Simulation summary

Crystal, Case, Method, Remark, Onset of the O K-edge absorption (where the cross-section reaches 0.25 Mb) [eV], Centroid of the O K-edge absorption (over 528 to 548 eV) [eV], Peak energy of the O K-edge absorption (1st of 3 peaks) [eV], Peak energy of the O K-edge absorption (2nd of 3 peaks) [eV], Peak energy of the O K-edge absorption (3rd of 3 peaks) [eV]
amorphous InGaZnO4, "O atom (neighbours Zn at 1.89 Å (which has 4 O), Zn at 1.91 Å (3 O), In at 2.07 Å (5 O); 2.46 Å from the defect) at an O vacancy (charge 0; the missing O was bonded to 1 In, 1 Ga and 1 Zn; nearest metals In at 1.4 Å, Ga at 1.6 Å, Zn at 2.3 Å, Zn at 2.8 Å and Zn at 3.0 Å), 1 eV broadening, energy scale calibrated to ZnO's measured peak", r²SCAN with a full core hole, such values missed their lab check; a learned potential made the glass, 531.73, 538.47, 533.3, 536.3, 539.6